Computed values

crystal, space group, theory, result
NaLiThBr6, "P-31c, trigonal", r2SCAN+rVV10 shifted to the HSE06 gap, refractive index n (λ → ∞) 1.83; electronic contribution to the dielectric constant 3.33; index of refraction at 589 nm 1.86; zero-frequency electronic birefringence Δn(0) 0.018; birefringence (λ = 589 nm) 0.020; Abbe number Vd 31
MgHfCoRh, "P4mm, tetragonal", r2SCAN meta-GGA, mean Bader basin volume V_Bader of Mg 5.5 Å³; mean Bader basin volume V_Bader of Hf 13.2 Å³; mean Bader basin volume V_Bader of Co 19.8 Å³; mean Bader basin volume V_Bader of Rh 23.4 Å³
La4AuGaN, "Cmcm, orthorhombic", r2SCAN meta-GGA, partial DOS of La 5d states at EF per eV and La atom 1.00; partial DOS of La 4f states at EF per eV and La atom 0.091; partial DOS of Au 5d states at EF per eV and Au atom 0.11; partial DOS of Ga 4s states at EF per eV and Ga atom 0.017; partial DOS of Ga 4p states at EF per eV and Ga atom 1.05; partial DOS of N 2p states at EF per eV and N atom 0.061
NaPt2Se3, "P-3m1, trigonal", r2SCAN meta-GGA, Vzz at the Na nucleus -0.48 ×10²¹ V/m²; Na quadrupolar asymmetry parameter ηQ 0.00; Na quadrupolar coupling constant CQ (absolute value) 1.21 MHz; highest ν_NQR(Na) 0.607 MHz; Vzz at the Se nucleus -12.0 ×10²¹ V/m²; Se quadrupolar asymmetry parameter ηQ 0.44